Computed values

r2SCAN+U run on Sr2YFe3O8 (P4/mmm, #123) finished: total magnetic moment per atom = 0.00 μ_B/atom
r2SCAN+rVV10 run on Ba2SrPb2Sn4 (Cmmm, #65) finished: bulk modulus K = 35 GPa
DFT (r2SCAN) run on LiGdHfO4 (Pnnm, #58) finished: ΔH_f = -3.44 eV per atom
hybrid DFT (HSE06) run on Bi2Mn2O3S2 (I-4m2, #119) finished: mean altermagnetic spin-splitting energy calculated with the HSE06 hybrid functional = 0.258 eV
DFT (r2SCAN) run on Au3GaO4 (C2, #5) finished: energy relative to competing phases = 85 meV atom⁻¹
PBEsol+DMFT at 600 K with a fixed double counting, paramagnetic run on Mn2Fe3Al3 (Immm, #71) finished: gap in the paramagnetic DMFT spectral function = 0.0 eV, maximum instantaneous local moment along a single axis (DMFT) = 3.18 μ_B, largest dynamically screened local magnetic moment along a single axis in the paramagnetic phase (DMFT) = 2.80 μ_B
DFT (r2SCAN) run on YFe3 (R-3m, #166) finished: bulk modulus K = 109 GPa
DFT (r2SCAN) run on Ba3Zn3N4 (Pmmn, #59) finished: ΔH_f = -0.47 eV per atom
r2SCAN+U+rVV10 run on FeCl2F (Immm, #71) finished: ΔH_f = -1.47 eV per atom
DFT (r2SCAN) run on Ag3Al (Pmma, #51), treated as non-magnetic finished: ΔH_f = -0.02 eV per atom
r2SCAN+rVV10 run on FeIn2SiSe6 (P2_12_12, #18) finished: calculated density = 4.94 g/cc, energy relative to competing phases = 27 meV atom⁻¹, cohesive energy = 3.67 eV per atom
DFT (r2SCAN) run on RuIrSn6 (P4/n, #85) finished: calculated density = 9.29 g/cc, energy relative to competing phases = 52 meV atom⁻¹, cohesive energy = 4.26 eV per atom, DOS at the Fermi level = 0.34 per eV per atom